{"compound": "orthorhombic SiS2", "system": "+3% uniaxial deformation along [100]", "method": "DFT (LDA)", "remark": "doubtful: it relaxed to a cell whose proportions differ from the given one's by over 8%", "minimum optical phonon frequency ω_min at the Γ point (imaginary modes negative) [cm-1]": 75.26}
{"compound": "Pd3Si2", "space_group": "R-3m", "method": "DFT-r2SCAN", "minimum optical phonon frequency ω_min at the Γ point (imaginary modes negative) [cm-1]": 59.67}
{"compound": "NaSrBa2", "space_group": "F-43m", "method": "rMS-RPBEl", "formation energy [eV per atom]": 0.08}
{"compound": "Cs4BeSb2", "space_group": "R-3m", "method": "PET-OMat-S+D3(BJ) (machine-learned potential)", "elastic stiffness constant C44 [GPa]": 3.89, "Poisson's ratio from the Hill-averaged bulk and shear moduli": 0.303, "polycrystalline longitudinal sound velocity [km/s]": 2.195, "transverse wave speed c_T in a polycrystalline solid [km/s]": 1.167, "Θ_D (elastic) [K]": 106.0}
{"compound": "MgZn4S5", "space_group": "I-4", "system": "on the lattice of MgZn4Se5", "method": "DFT-PBEsol", "remark": "without LO-TO splitting", "top zone-centre optical mode [cm-1]": 278}
{"compound": "MgSr5", "space_group": "P-6m2", "method": "optB86b-vdW", "density of electronic states g(E) within roughly 0.2 eV on either side of the Fermi level [states/eV per atom]": 1.351}
{"compound": "Cu2Nb", "space_group": "I4/mmm", "system": "in the unit cell of NbNi2", "method": "MS2", "density of electronic states g(E) within roughly 0.2 eV on either side of the Fermi level [states/eV per atom]": 0.645, "average Fermi velocity [10⁵ m/s]": 3.771}
{"compound": "Ta2HfN", "space_group": "P4/nmm", "method": "MS1", "calculated E_gap [eV]": 0.00}